Task: estimate the LAK on r²SCAN geometries result for a Ga atom (neighbours O at 1.82, 1.85 and 1.89 Å; nearest metal Zn at 3.16 Å; 1.84 Å from the defect) with the most spin in its sphere at an O vacancy (charge +1; the missing O was bonded to 2 In, 1 Ga and 1 Zn; nearest metals Ga at 1.8 Å, Zn at 2.3 Å, In at 2.4 Å, In at 3.1 Å and Ga at 3.7 Å) in amorphous InGaZnO4 of low density (5.24 g/cm³) (remark: a learned potential made the glass; this form is never the stable one in HSE06).
Answer: net s spin on the atom (in its PAW sphere) 0.103 electrons, net p spin on the atom (in its PAW sphere) 0.092 electrons and net d spin on the atom (in its PAW sphere) 0.004 electrons